With SevenNet-l3i5 (machine-learned potential), we obtain for Ru₃Cu₃Al₂ [R3̄m, no. 166] a frequency of the lowest Γ-point optical mode (negative values denote imaginary frequencies) of 68.20 cm⁻¹.

Calculations on Cd₄Hg₂SSe₅ [P3m1, no. 156] with GGA-PBE (remark: doubtful) yield a G_Hill of 13.21 GPa, a Young's modulus (Voigt–Reuss–Hill average) of 36.11 GPa, an elastic modulus C11 of 63.66 GPa, an elastic modulus C12 of 40.36 GPa, an elastic modulus C13 of 31.17 GPa and an elastic modulus C33 of 74.50 GPa.

Calculations on NaFeO2 [C2/m] (+2.4% biaxial strain in the (100) plane, other dimensions held) with SevenNet-l3i5 (machine-learned potential) yield an energy relative to the unstrained structure of 9.852 meV atom⁻¹ and a mean in-plane normal stress in the tension-positive convention of 5.680 GPa.

Calculations on a sheet of Sn₃Se₄S₂ (uniaxially strained in-plane by +1%, normal to a shortest lattice vector) with HSE06@PBE yield a theoretical E_g (direct) of 1.988 eV.

Calculations on PbGeO₃ [Pm3̄m, no. 221] with GGA-PBE yield a polycrystalline longitudinal elastic wave velocity v_l of 5.700 km s⁻¹, an isotropic aggregate V_S of 3.353 km s⁻¹ and a Debye temperature from elastic constants of 485.8 K.

Calculations on Sb₂Te₃ [R3̄m, no. 166] (+1% biaxial strain in (0001), no Poisson relaxation) with r2SCAN+D3(BJ) (remark: doubtful: the gap is so narrow that the bands may be crossed or inverted) yield a theoretical E_g (direct) of 0.043 eV.

When PbTe (Fm-3m) is measured, the band gap is 0.3 eV (rock-salt). With GW (G₀W₀@PBE), we obtain for PbTe [Fm3̄m, no. 225] a theoretical bandgap energy of 1.00 eV.

With GGA-PBE, we obtain for ordered Ta₀.₅Nb₀.₅N [P3̄m1, no. 164] ((0001) biaxial strain, ε = -2.4%) a volume of 10.4 Å³ per atom.

Calculations on ScCrH₂ [Pmmm, no. 47] (-1% strain applied along the [001] axis) with GGA-PBEsol yield a frequency of the lowest Γ-point optical mode (negative values denote imaginary frequencies) of 166.8 cm⁻¹.

Calculations on a sheet of MgPbO₂ (biaxial in-plane strain ε = +1%) with GGA-PBEsol (remark: doubtful) yield an IP of 4.30 eV.

With MACE-MPA-0 (machine-learned potential), we obtain for HfTi₂IrSi₄ [Pm, no. 6] ((001) biaxial strain, ε = +3%) a volume of 15.3 Å³ per atom.

Calculations on LaLuAl2O6 [R32] with GGA-PBE yield an E_form of -3.29 eV atom⁻¹.